bulk GaSb (F-43m) in which 3.12% of the gallium sites are occupied by lead (impurity density 5.5×10²⁰ cm⁻³) (periodic dopant array, charge state q = 0, cell fixed to the undoped r2SCAN+rVV10 lattice, no SOC) was studied in TASK on r2SCAN geometries (remark: not checked against measurements; its carriers are neither clearly free nor bound), where its lead character of the conduction band edge equals 2.8 % and its conduction band edge spin splitting (minority minus majority) equals 0.011 eV.
Within r2SCAN+rVV10, the band of the rock of CH3 bonded to Si (mixed with the motion of the slab's own bonds; the higher in wavenumber of 2 such; 10 modes per cell) on amorphous SiO2 with 4.1 Si-CH3 per nm² (cell covering 1.5 square nanometres) (remark: such values missed their lab check in r2SCAN+rVV10; one small patch, and a learned potential made the glass; less sure, as it couples to atoms that were held) is found to have an intensity-weighted harmonic frequency ΣI_iω_i/ΣI_i of 816 cm⁻¹ and a harmonic frequency ω of the deuterated analog (D for H) of 705 cm⁻¹.
Within r2SCAN+rVV10, a short-circuited metal-ferroelectric-metal capacitor of P4mm PbTiO3(001) with RuO2-terminated SrRuO3(001) as the metal (PbO-terminated, 17 cation planes, SrRuO3 cubic perovskite electrodes strained to the film, abrupt single domain, full Ca substitution in the top terminal plane, P toward the top interface) (remark: not checked against measurements; sensitive to spin; a band edge is near the Fermi level in r2SCAN+rVV10, so carriers may spill into the film) is found to have an electric displacement field at the center of the film of 60.7 μC/cm2.
An In atom (bonded to 6 O; 3.23 Å from the defect) at an O vacancy with one H 2.1 Å away (charge -1; as H on metal; the missing O was bonded to 1 Ga and 3 Zn; the metals nearest to the vacant site are Ga at 1.5 Å, Zn at 1.7 Å, Zn at 1.8 Å, Zn at 2.0 Å and Zn at 3.3 Å) in amorphous oxide with a metal composition of In:Ga:Zn = 1:1:2 was studied in LAK on r2SCAN geometries (remark: such values missed their lab check, which had only other elements; a learned potential made the glass; it may ionize in a larger cell; metals trap two of the electrons, and in HSE06 such forms are almost never as stable as charge +1), where its ¹¹⁵In C_Q equals 127 MHz.
Within PBEsol (partly with r2SCAN force constants) + T-matrix and Boltzmann transport, a W dopant on a Ge site in rutile GeO2 (N_defect = 1e20 cm^-3, charge state +2, free-carrier scattering omitted) (remark: the same calculation in r2SCAN missed its lab check on dopants that give free carriers; the defect's scattering is probably a little low; rough, as a distortion around the defect is nearly unstable) is found to have a mean phonon-defect scattering rate at 1.5 THz (force-constant perturbation only) of 31 ns⁻¹, a mean phonon-defect scattering rate at 2 THz (force-constant perturbation only) of 3.3 ns⁻¹, a mean phonon-defect scattering rate at 3 THz (force-constant perturbation only) of 11 ns⁻¹, a mean phonon-defect scattering rate at 4 THz (force-constant perturbation only) of 59 ns⁻¹, a mean phonon-defect scattering rate at 6 THz (force-constant perturbation only) of 61 ns⁻¹ and a mean phonon-defect scattering rate at 8 THz (force-constant perturbation only) of 72 ns⁻¹.
Within PBEsol at r2SCAN's lattice, Al on Zn's site next to N on Se's site in zinc-blende ZnSe [F-43m] (charge 0, C3v symmetry, local vibrational mode: the 3rd highest of 4) is found to have a harmonic wavenumber for a supercell of 64 lattice sites with single-k-point sampling of 321 cm⁻¹.
Within rev-vdW-DF2, the band of the rock of CH3 bonded to N (mixed with the antisymmetric deformation of CH3 bonded to N; the highest in wavenumber of 4 such; 3 modes per cell) at the reacting site after the step Hf(NMe2)4 → Hf(NMe2)3* + NMe2* on bare Ir(111) (1.0 nm² cell) (remark: not checked against measurements; the product may have lower forms) is found to have an IR intensity per cell from the dynamic dipole normal to the surface of 9.5 km/mol.
Within PBEsol on HSE06 geometries, the La-Ta pair (La_Zr–Ta_Hf) in HfZrO4 [Pc] (polar orthorhombic phase, Hf and Zr in alternate (001) planes, charge +1, spin 1/2, about C1 symmetry, nucleus: La with 8 O at 2.29 to 2.88 Å, part of the defect, 2.32 Å from the atom with the most spin) (remark: a lower, rearranged state exists; the isotropic part lacks core polarization) is found to have an isotropic part of the ¹³⁹La hyperfine tensor of 80.5 MHz and an anisotropic ¹³⁹La hyperfine coupling constant b (A∥ = a + 2b) of 51.3 MHz.